Calculated properties

HfTiMo2C4 in C2/m, -3% uniaxial strain along [010], other dimensions held / r2SCAN / mean distance to the nearest neighbour: 2.139 Å / shortest distance from C to its first shell of neighbours: 2.115 Å / longest distance from C to its first shell of neighbours: 2.340 Å
ordered InP0.25As0.25Sb0.5 in Ama2 / LDA / density: 5.648 g/cm³ / mean distance to the nearest neighbour: 2.607 Å / lattice constant a: 8.777 Å / lattice constant b: 8.780 Å / lattice constant c: 12.34 Å